| compound | space group | system | method | result |
|---|---|---|---|---|
| VTaSrO6 | P2_1/c | - | r2SCAN | density 5.39 g/cm³; cohesive energy 6.56 eV/atom |
| NbCuSr3N4 | Pnna | no spin | r2SCAN | calculated band gap 1.96 eV |
| Y7Ge | C2/m | - | PET-OMat, harmonic, on a structure that the potential relaxed and DFT didn't | lowest optical phonon at Γ (negative if imaginary) by a learned potential 35 cm⁻¹; highest phonon at Γ without the LO shift by a learned potential 163 cm⁻¹; lowest phonon among the waves that double the cell (negative if imaginary) by a learned potential 18 cm⁻¹; most imaginary phonon (negative, or 0 if there is none) by a learned potential 0 cm⁻¹; top of the phonon spectrum by a learned potential 173 cm⁻¹; mean phonon frequency by a learned potential 105 cm⁻¹ |
| MoZrO4 | P2_1/c | - | r2SCAN | energy of formation -2.88 eV per atom |
| SrCaCrTiO6 | Pc | - | r²SCAN+U | calculated band gap 0.80 eV |
| gamma′-Fe4N | Pm-3m | (111) surface | r2SCAN | work function 5.12 eV |
| ordered Sr0.8Ca0.2O | I4/m | - | r2SCAN | shear modulus 63 GPa; Young's modulus 155 GPa |
| Cu3V5Nb2 | P2/m | - | r2SCAN | largest atomic moment 1.41 μB; magnetisation 0.00 T; size of the spin polarisation at Fermi level 0.00 %; lead of parallel spins over the best other order -28 meV per magnetic atom |
| Cr2BaS5(311) surface | Fd-3m | - | r2SCAN | surface energy 0.30 J/m² |
| AgCu2SbS4 | I-42m | (001) surface | r2SCAN | ionization potential 5.25 eV |
| CuSrLi3Te3 | R3m | - | r²SCAN+rVV10 | energy of formation -1.14 eV per atom |
| Bi5Sn3Sc | P3m1 | - | r²SCAN+rVV10 | volume 33.5 Å³ per atom |